compound & space group & case & method & remark & result \\
\hline
ordered W₀.₈Mo₀.₂ & I4/m, No. 87 & - & HISS & - & electronic DOS in a window of about ±0.2 eV centered on the Fermi energy 0.291 states/eV per atom \\
Ni2B & I4/mcm & In substituting for B, 1 in 8 & r2SCAN-L & doubtful: it includes the strain energy of another functional's geometry & substitution energy 3.77 eV \\
Al₃Sc₄Ti & P4/mmm, No. 123 & - & GGA-PBEsol & - & cell length a 4.749 Å; c lattice constant 6.820 Å \\
GeHf₂O₈Si & Cmm2, No. 35 & indium-on-silicon substitution (InSi), site fraction 1/4 & HSE & doubtful: it includes the strain energy of another functional's geometry & substitution energy 5.67 eV \\
ordered Hf₁.₅Ti₁.₅Al & Pmmm, No. 47 & tin-on-aluminum substitution (SnAl), site fraction 1/8 & GGA-PBEsol & - & electronic DOS in a window of about ±0.4 eV centered on the Fermi energy 1.022 states/eV per atom \\
Pb2STe & Pmc21 & Bi substituting for Pb (6-fold site), 1 in 16 & HSE & - & substitution energy 1.18 eV \\
zircon-type ScAsO4 & I41/amd & (110) surface, 9.5 Å film & DFT-LDA & - & E_vac − E_VBM 8.07 eV \\
TiMo2GaC2 & P63/mmc & neutral Ga-on-C antisite, 48-atom cell, from the pure elements & r2SCAN+SOC & - & formation energy 4.43 eV \\
Fe₅Pd₂Pt₅ & - & (100) thin film, slab thickness of about 12 Å, indexed in the ordered cell, Fe atoms nearest the surface replaced with Mn & HSE & - & work function Φ 4.53 eV \\
MoN & Pm-3m & C substituting for N, 1 in 12 & HSE & - & electronic DOS in a window of about ±0.4 eV centered on the Fermi energy 0.282 states/eV per atom \\
As₆BGaIn₄ & P1, No. 1 & germanium-on-boron substitution (GeB), site fraction 1/4 & PET-OMat-S (machine-learned potential) & - & substitution energy -1.88 eV \\
BiGa₂Ge (110) surface & I4̄2d, No. 122 & film thickness 4.2 Å & r2SCAN+SOC & - & work function Φ 4.27 eV \\
Cd₅S₆Te₂Zn₃ & R3m, No. 160 & neutral tellurium monovacancy (VTe) (site 1 of 2), 48 atoms/cell & r²SCAN & - & mean outward relaxation of the nearest neighbours around the defect -0.399 Å; maximum atomic displacement in the host lattice 0.710 Å \\
Nd2CN2O2 & P-3m1 & - & vdW-DF2 & - & largest single-site spin moment (m_max) 2.838 μ_B \\
Cd2Hg2Se3Te & P1 & Bi substituting for Hg (next to 2 Se and 2 Te), 1 in 8 & HSE & - & substitution energy 1.48 eV \\
KAuC2 & P4/mmm & (110) surface, 6.0 Å film & r²SCAN & - & calculated Eg (direct) 2.509 eV \\
Pd₃Se₄ & C2/m, No. 12 & - & r²SCAN & - & formation energy -0.32 eV per atom \\
AlBCu₂Se₄ (100) surface & I4̄, No. 82 & film thickness 13.4 Å & HISS+SOC & - & calculated bandgap energy 1.65 eV \\
AlAsInSb (100) surface & Pmmn, No. 59 & film thickness 17.5 Å & HISS & - & calculated bandgap energy 0.00 eV \\
AgGeSc & P6̄2m, No. 189 & - & HSE & - & calculated bandgap energy 0.00 eV \\
Ge₄Rh & P3₁21, No. 152 & - & HSE12s & - & electronic DOS in a window of about ±0.4 eV centered on the Fermi energy 0.214 states/eV per atom \\
CGe₃Si₆ & Imm2, No. 44 & neutral carbon-on-germanium antisite (CGe) (site 2 of 3), 50 atoms/cell & HSE & doubtful: the average over energy may be far from the value at the Fermi level itself, and can even change the other way & electronic DOS in a window of about ±0.4 eV centered on the Fermi energy 0.021 states/eV per atom \\
As₂CsInMg (010) surface & C2/m, No. 12 & film thickness 8.8 Å & r²SCAN & - & specific surface energy 0.48 J m⁻² \\
FeGe2 & I4/mcm & In substituting for Fe, 1 in 8 & PBEsol+DMFT & - & maximum long-time d-shell magnetic moment in the paramagnetic phase 1.417 μ_B; largest equal-time local magnetic moment of any d shell 2.097 μ_B \\